Calculated properties

Task: estimate the a mean-field microkinetic model on optB88-vdW//rev-vdW-DF2 (worse than guessing on published processes) result for thermal Ru ALD on Ru(0001) using (ethylbenzene)(1,3-butadiene)Ru(0) and HCHO (doses: 10 Pa for 2 s then 100 Pa for 10 s, with 5 s purges, PhEt: ethylbenzene) (remark: this model missed its lab check; the precursor already loosens a ligand as it lands; the model has no sink for the precursor's carbon, so any that stays limits growth; no growth of Ru, with solid C favoured; that may be false, as this functional puts deposition too far uphill; may be a numerical spike).
Answer: net growth per cycle (GPC) of Ru at 300 °C 0.12 atoms/nm²

Task: estimate the a mean-field microkinetic model on r2SCAN+rVV10//rev-vdW-DF2 (worse than guessing on published processes) result for thermal ALD of RuSi on Ru/Si-terminated CsCl-type RuSi(110) from Ru(C6H6)(chd), then SiH4 (doses: 10 Pa for 2 s then 100 Pa for 10 s, with 5 s purges, chd: 1,3-cyclohexadiene) (remark: this model missed its lab check; growth from the precursor alone may be false; the model has no sink for the precursor's carbon, so any that stays limits growth; no growth of RuSi, with solid SiC favoured; that may be false, as this functional puts deposition too far uphill; not yet steady).
Answer: net growth per cycle (GPC) of Ru at 400 °C 0.012 atoms/nm² and net growth per cycle (GPC) of Si at 400 °C 0.019 atoms/nm²